Calculated properties

crystal, symmetry, system, theory, remark, result
rhombohedral indium gallium zinc oxide, R3m, "Re_In defect, ordered model, q = +1, spin moment 3 μB", DFT (PBEsol), -, distance from Re to O (the 3 nearest O) 2.05 Å; stretching force constant between Re and O (the 3 nearest O) 7.7 eV/Å²; distance from Re to O (the 4th to 6th nearest O) 2.05 Å; stretching force constant between Re and O (the 4th to 6th nearest O) 7.1 eV/Å²
the reaction 1/2 [Cu(iPr-amd)]2(g) → Cu(s) + CH3CH(CH3)NC(CH3)NC(CH3)CH3(g) + 1/2 H2(g), -, "iPr-amd: N,N'-diisopropylacetamidinate", optB88-vdW//rev-vdW-DF2, "this method missed its lab check, putting depositions too far uphill", electronic reaction energy 0.55 eV; reaction free energy with each gas at 1 bar (200 °C) -0.48 eV; reaction free energy with each gas at 1 bar (300 °C) -0.66 eV; reaction free energy with each gas at 1 bar (400 °C) -0.84 eV
wurtzite GaN co-doped with Zn (16.7% of cation sites) and Sn (16.7% of cation sites), -, "0 GPa, one Ga32Zn8Sn8N48 quasirandom supercell, spatially uniform +P to −P switching through P6_3/mmc", r2SCAN+rVV10, not checked against measurements, "switching barrier 388.4 meV per formula unit; energy of the reversed state relative to the start, with the dopants left in place -2.9 meV per formula unit; spontaneous polarization (half the charge switched along c) 128.5 μC/cm²"
reaction of AlCl2F with HCl to form AlCl3 and HF in the gas phase, -, -, ωB97X-D3(BJ), -, Al-Cl distance (new bond in the first product) 2.07 Å; Al-Cl Mayer bond order (new bond in the first product) 1.27; Hirshfeld charge on the Al in the first product 0.54 e; H-F distance (new bond in the second product) 0.93 Å; H-F Mayer bond order (new bond in the second product) 0.97
Cu2O, Pn-3m, "vacancy of Cu next to interstitial H, charge 0, C3v symmetry", DFT (r2SCAN), may depend on the cell's size and k-points, bond length H-O (at the defect) 1.030 Å; distance H···O (to the nearest acceptor that the defect's H faces) 1.572 Å; net spin moment 0 μB
"dangling bond on a Si atom back-bonded to three Si atoms, with Cl added, near the interface between HfSiO4 and Si(001)", -, "0.7 Å inside the Si from interface 1, where its top (001) surface meets HfSiO4", DFT (r2SCAN), "one site in one model; the site was built around H, so may be tight; a lower structure may be missing; not checked against measurements", binding energy (positive if bound) relative to a free Cl atom (charge 0 before and after) 3.51 eV; binding energy (positive if bound) relative to a free Cl atom (Fermi level at the VBM of Si) 3.51 eV; binding energy (positive if bound) relative to a free Cl atom (Fermi level at mid-gap of Si) 3.51 eV; binding energy (positive if bound) relative to a free Cl atom (Fermi level at the CBM of Si) 3.43 eV
clean anatase TiO2(101), -, "surface Ti atom (bonded to 5 O and H; 0.8 Å below the adsorbate-free surface's top heavy atom) beside intact adsorbed SiH3(NiPr2), adsorbed at an areal density of 0.86/nm²", r2SCAN+rVV10, -, shortest bond length Ti-O 1.81 Å; longest bond length Ti-O 2.04 Å; bond length Ti-H 2.12 Å
"WOF4* → WF4* + O* on I-precovered, Si-terminated tetragonal WSi2(112) (5.6 I/nm²)", -, 1.24 nm² of surface per periodic cell, r2SCAN+rVV10//rev-vdW-DF2, "the same calculation in rev-vdW-DF2 missed its lab check on clean surfaces' barriers; the layer has a lower arrangement that the search missed; the surface itself rearranges; the layer rearranges into a higher form than its reference, and a lower one may exist; may include a further rebuilding of the surface; DFT didn't follow the whole path", energy of the transition state relative to the gas-phase reactant 1.98 eV
reaction AlH3(N(CH3)3)* → AlH2(N(CH3)3)* + H* on Al/Sc-terminated Al3Sc(111) precovered with 2.5 (MeCp) per nm², -, 2.03 nm² of surface per periodic cell, r2SCAN+rVV10//rev-vdW-DF2, "the same calculation in rev-vdW-DF2 missed its lab check on clean surfaces' barriers; the surface itself rearranges; the layer rearranges into a higher form than its reference, and a lower one may exist; it may split as it lands; may include a further rebuilding of the surface", activation barrier from the adsorbed reactant 0.23 eV
reaction Rh(acac)(cod)* → Rh(CH3C(O)CHC(CH2)O)(cod)* + H* on Rh(211) precovered with 5.6 CH3 per nm², -, "1.78 nm² cell, acac: acetylacetonate, cod: 1,5-cyclooctadiene", RPBE//rev-vdW-DF2, "the reactant is unbound in this method, so this means little", activation barrier from the adsorbed reactant 0.51 eV
B4 zinc oxide, -, "Cr_Zn defect, +1 charge state, S = 3/2, symmetry close to Cs", DD-PBE0 on HSE06 geometries, -, net spin on all the Cr atoms 2.77 electrons; net spin on all the O atoms 0.18 electrons; net spin on all the Zn atoms 0.04 electrons
C-type yttrium oxide, -, "Si_Y-Ge_Y complex, charge +1, spin 1/2, on the Y site with 6 O at a mean 2.28 Å and the Y site with 6 O at a mean 2.28 Å, about C1 symmetry, nucleus: O with 3 Y at 2.17 to 2.24 Å, 2.59 Å from the atom with the most spin, the lower in isotropic coupling's size of 2 such", PBEsol on HSE06 geometries, this charge is never the stable one, isotropic ¹⁷O hyperfine coupling a -34.2 MHz; axial ¹⁷O hyperfine coupling b (A∥ = a + 2b) -9.41 MHz; quadrupole coupling eQVzz/h of ¹⁷O -1.99 MHz; net spin on the atom (in its Voronoi cell) 0.077 electrons
gaseous WCl4(OiPr)2⁻, -, "doublet, anion of: tetrachlorodiisopropoxotungsten", ωB97X-D3(BJ), -, zero-point energy 5.534 eV
Zn₂SnO₄ (zinc orthostannate), "P4₁22, No. 91", Re incorporated on the Sn sublattice, hybrid DFT (HSE06), -, emission width at 300 K (hole capture at charge +1) 0.63 eV
a regular Ga-O bond near the interface of SiO2 on the polar faces of GaN, -, "0.0 Å into the GaN from interface 1, the Ga face, (0001), of GaN against SiO2, total charge 0, reaction: Ga-O + H2 → Ga-H + H-O", HISS, one path at one site in one model; an end point may not be fully relaxed; not checked against measurements, energy of the initial state relative to the neutral site alone and H2 in the gas 0.02 eV; energy of the transition state relative to the neutral site alone and H2 in the gas 0.09 eV; energy of the final state relative to the neutral site alone and H2 in the gas -0.98 eV
RuO4(ads) → RuO3(ads) + O(ads) on Ru(0001) at a CO precoverage of 5.9 nm⁻², -, 1.02 nm² of surface per periodic cell, rev-vdW-DF2, -, zero-point correction to the forward barrier -0.02 eV
Cl at the Σ9 symmetric tilt GB in bcc W with boundary plane (114) and tilt axis [1-10], -, "interstitial segregant, 1.17 atoms/nm² of boundary", LAK + Landauer transport, the same calculation in r2SCAN missed its lab check on pure metals' clean boundaries; may not be converged, specific resistance added to the clean boundary's 0.18 fΩ m²; specific resistance 1.72 fΩ m²; mean electron reflection probability 56.9 %; Landauer conductance per area 0.3303 ×10¹⁵ S/m²
α-AlF3(01-12) (CN = 5 site), -, "ligand transfer F* + TiCl4 → Cl* + TiFCl3, which hands Cl to a top Al atom (originally bonded to 5 F; already with 1 Cl in place of as many F), simulation cell with a 1.92 nm² cross-section parallel to the surface", RPBE//r2SCAN+rVV10, not checked against measurements, adsorption energy before reaction (negative if bound) 0.07 eV
interstitial oxygen near the interface of a HfO2/SiO2 stack on Si0.5Ge0.5(001) strained to the Si lattice, -, "depth 0.8 Å into a-SiO2 above interface 1, the upper Si0.5Ge0.5(001) face, Si coordination 2 at charge 0 and 2 at charge -2", DFT (r2SCAN), one site in one model; shallow levels aren't counted; its rebonding leaves an atom further out short of a bond, stable charge with the Fermi level at the VBM of Si0.5Ge0.5 0.00 e; stable charge with the Fermi level at the CBM of Si0.5Ge0.5 -1 e
RhSi, P213, "added Si atom, having taken the site of one Rh, which it pushed off", LAK + defect scattering theory, "not checked against measurements; only the initial slope, as a whole at.% may add far less; may not be converged with the cell's size; a host atom left its site as it relaxed", residual resistivity in the dilute limit 650 μΩ cm per at.%
Mo(CH2CHCH2)Cp(CO)2 adsorbed on Mo(321) precovered with 1.8 (Cp) per nm², -, 1.67 nm² cell, r2SCAN+rVV10//rev-vdW-DF2, "the same calculation in rev-vdW-DF2 missed its lab check on clean surfaces; an adsorbate's ring lies on the surface, and has nearly left its metal; it may split as it lands", adsorption energy (negative if bound) -5.87 eV
a-In-Ga-O (cation ratio In:Ga = 3:1), -, "H atom (of a hydroxyl; nearest O at 0.973 and 1.98 Å; its O has Ga at 2.05 Å (which has 6 O), In at 2.15 Å (6 O)) at interstitial H (charge +1; as a hydroxyl; nearest metals Ga at 2.2 Å, In at 2.6 Å, In at 3.0 Å, Ga at 3.1 Å and In at 3.2 Å)", LAK on r2SCAN geometries, "such values missed their lab check, which had only other elements; a learned potential made the glass", quadrupole coupling C_Q of ²H 0.274 MHz; field-gradient asymmetry η 0.07
gas-phase ion-pair formation e⁻ + CoCp(C2Me2)(CO) → Co(C2Me2)(CO)⁺ + Cp⁻ + e⁻, -, C2Me2: 2-butyne, r2SCAN-D4//ωB97X-D3(BJ), not checked against measurements, thermochemical threshold energy at 0 K 8.03 eV
amorphous In-Zn oxide (In:Zn = 5:1), -, "O atom (neighbours In at 2.01 Å (which has 5 O), In at 2.08 Å (5 O), In at 2.09 Å (6 O)), defect-free, quenched sample 1, 1 eV broadening, energy scale calibrated to ZnO's measured peak", r2SCAN with half a core hole, such values missed their lab check; a learned potential made the glass, onset of the O K-edge absorption (where the cross-section reaches 0.25 Mb) 531.47 eV; centroid of the O K-edge absorption (over 528 to 548 eV) 538.41 eV; peak energy of the O K-edge absorption (1st of 3 peaks) 533.8 eV; peak energy of the O K-edge absorption (2nd of 3 peaks) 536.7 eV; peak energy of the O K-edge absorption (3rd of 3 peaks) 543.0 eV
layered hexagonal (held flat) AlN with As on 4.17% of the anion sites, -, Al48N46As2 cell at its equilibrium lattice parameters, DFT (PBEsol), the same calculation in HSE06 missed its lab check, theoretical band gap (counting any defect levels) 2.24 eV
interstitial H in amorphous Al-Sn-Zn oxide (Al:Sn:Zn = 1:2:4), -, mean over 3 sites with 1 Sn around the site, hybrid DFT (HSE06), a learned potential made the glass; probably too shallow; leaves out levels buried in the valence band, filled Kohn-Sham level of H relative to the conduction band minimum (charge -1) -2.42 eV
cubic cobalt monosilicide, P2_13, "P_i defect, P replaces Si, displaced Si sits on a Co site, displaced Co goes off-lattice (lowest-energy site), 6 Co/2 Si neighbours, P delivered from PH3 with H2 evolved", RPBE on rescaled r2SCAN geometries, not checked against measurements, solution energy (without zero-point energy) 5.42 eV; solution energy (with zero-point energy from r2SCAN) 5.27 eV
gaseous Hf(OMe)4(NMe3), -, name: tetramethoxo(trimethylamine)hafnium, ωB97X-D3(BJ), -, largest O-Hf-O angle 118 degrees
"HfO2(001) (monoclinic, fluorinated, bridging F: 7.6 nm⁻²)", -, "surface Hf atom (bonded to 4 O and 2 F, and to F of the adsorbate; 1.1 Å below the adsorbate-free surface's top heavy atom) beside reacted hexafluoroacetylacetone (enol) (split into C5HF6O2 (on Hf) and H (on O)), adsorbed at an areal density of 0.95/nm²", PBEsol ΔSCF on r2SCAN+rVV10 geometries, "its lab check passed, but had no case like this; one of several forms of this termination; the surface is metastable, as it has a lower form; other products may be lower; less sure for a transition metal in a compound", core-level Hf 4f7/2 binding-energy shift (relative to the substrate's own line) 0.17 eV
tetragonal (P42/nmc) Hf0.5Zr0.5O2 with Pr on 18.8% of the cation sites and compensating vacancies on 4.69% of the O sites, -, "stress-free, one quasi-random Hf13Zr13Pr6O61 cell", DFT (r2SCAN), "the same calculation in r2SCAN+rVV10 missed its lab check; the polar phase is strongly distorted; the tetragonal cell is distorted, and is tetragonal only on average; nearer to cubic than to tetragonal", energy relative to the polar Pca21 phase -50.2 meV per formula unit
added hydrogen atom in amorphous W4N, -, "no ZPVE, mean of per-cell values", RPBE on rescaled r2SCAN geometries, not checked against measurements; a learned potential made the glass, "solution energy at the most stable site (per atom, from H2 gas) -0.06 eV"
pristine Al(111) slab, -, "band of the Mo-F stretch of F bonded to Al and Mo (the 3rd highest in wavenumber of 3 such; one mode per cell) at the reacting site after the step MoF6 → MoF5* + F*, cell covering 1.1 square nanometres", r2SCAN+rVV10, such values missed their lab check in r2SCAN+rVV10; the product may have lower forms, harmonic wavenumber 316 cm-1